r2SCAN predicts that a Ga atom (bonded to 4 O; 3.88 Å from the defect) at an O vacancy (charge 0; the missing O was bonded to 2 In and 1 Ga; nearest metals Ga at 1.4 Å, In at 1.7 Å, In at 2.3 Å, Ga at 3.3 Å and Zn at 3.8 Å) in low-density amorphous InGaZnO4 (4.75 g/cm³) (remark: such values missed their lab check; a learned potential made the glass; the sign means little, as η is near 1) has a ⁷¹Ga quadrupole coupling C_Q (eQV_zz/h) of 22.3 MHz and an electric field gradient asymmetry parameter of 0.90.
optB88-vdW//rev-vdW-DF2 gives B20 CoSi (#198) (remark: not checked against measurements) a harmonic formation free energy at 200 °C of -0.467 eV/atom, a harmonic formation free energy at 300 °C of -0.465 eV/atom and a harmonic formation free energy at 400 °C of -0.463 eV/atom.
scalar-relativistic r²SCAN predicts that an isolated neutral Ne–Sc atom pair (positive sign corresponds to δ+ on Sc, lowest electronic state obtained) has a dipole moment at R = 0.9 Å of -0.21 D, a dipole moment at R = 1 Å of -1.00 D, a dipole moment at R = 1.1 Å of -1.40 D, a dipole moment at R = 1.2 Å of -1.53 D, a dipole moment at R = 1.3 Å of -1.57 D and a dipole moment at R = 1.4 Å of -1.63 D.
r²SCAN+rVV10 gives polar orthorhombic (Pca21) ZrO2 with Y on 6.25% of the cation sites and Nb on 6.25% of the cation sites ((001) film at -2% biaxial strain, one quasi-random Zr28Y2Nb2O64 cell, uniform polarization reversal with the polar and spacer layers swapping roles) (remark: this method missed its lab check; real films switch at far lower fields) an intrinsic switching field from the maximum slope of the energy path, forward of 9.5 MV/cm and an E_c,int from the path's maximum slope, backward direction of 10.4 MV/cm.
transition-state theory on optB88-vdW//r²SCAN+rVV10 (no better than guessing on published processes) predicts that the initial uptake of RuO4 with no inhibitor on clean ruthenium (0001) versus OH-terminated amorphous TiO2 (4.1 OH/nm²) (precursor pressure of 10 Pa) (remark: r2SCAN+rVV10 missed its lab check on sticking probabilities; first steps on ideal surfaces, not a film's selectivity; one patch of a glass that a learned potential made; the limits are for a further step that takes 1 s or no time; this approach missed its lab check on selectivity; uptake on Ru(0001) may be too high) has a log10 uptake-rate ratio, Ru(0001) over TiO2, at 150 °C (lower bound) of 12.0, a log10 uptake-rate ratio, Ru(0001) over TiO2, at 250 °C (lower bound) of 10.6, a log10 uptake-rate ratio, Ru(0001) over TiO2, at 350 °C (lower bound) of 9.7, an upper limit of the log10 uptake-rate ratio Ru(0001)/TiO2 at 150 °C of 20.5, an upper limit of the log10 uptake-rate ratio Ru(0001)/TiO2 at 250 °C of 20.0 and an upper limit of the log10 uptake-rate ratio Ru(0001)/TiO2 at 350 °C of 19.6.
r²SCAN+rVV10 predicts that XeF2 on amorphous Al2O3 bearing 7.2 nm⁻² F (coverage 0.90 per nm², reacted: split into Xe (unbound) and 2 × F (on Al), 2 Xe-F bonds opened) (remark: not checked against measurements; one small patch, and a learned potential made the glass; the surface is metastable, as it has a lower form; other products may be lower) has a reactive adsorption energy from the gas (negative if exothermic) of -3.10 eV.
harmonic transition-state theory on optB88-vdW//rev-vdW-DF2 gives the elementary step *IrCl3 + *SiI3 → *IrCl2 + *SiClI3 on the Si-terminated (011) surface of IrSi (b < a < c setting) (remark: the same calculation in rev-vdW-DF2 missed its lab check on barriers; a lower path, on which other bonds change too, may exist; the barrier may be far too high, as the path may not begin at the reactant's lowest pose; further bonds break past the saddle) a log10 of the reverse reaction rate per site in s⁻¹ at unit coverages and 300 °C of 10.8.
r²SCAN-D4//ωB97X-D3(BJ) predicts that the gas-phase ion-pair formation e⁻ + AgCl(PMe3) → AgCl⁻ + PMe3⁺ + e⁻ (remark: not checked against measurements) has a thermodynamic threshold energy at 0 K of 7.91 eV.